Simulation summary

At the SevenNet-l3i5 (machine-learned potential) level, a neutral Ag vacancy defect in tetragonal CsAgCl2 (vs. pure elements, 32 atoms/cell) shows a formation energy of 0.31 eV.

At the optPBE-vdW level, a neutral Cu vacancy defect (site 1 of 5) in intermetallic ScZrCu10 (Pmmm) (vs. pure elements, 24 atoms/cell) (remark: doubtful: it includes the strain energy of another functional's geometry) shows a formation energy of 0.60 eV.

At the DFT (r2SCAN) level, neutral antisite Ti on the Mo sublattice in intermetallic Ti4Mo (P-1) (supercell of 30 atoms, under titanium-rich conditions) shows a formation energy of 0.30 eV.

At the hybrid DFT (HSE06) level, a neutral In self-interstitial in B1 Ga1 In1 P3 (Imm2) (vs. pure elements, 30 atoms/cell) (remark: doubtful: it includes the strain energy of another functional's geometry) shows a formation energy of 1.80 eV.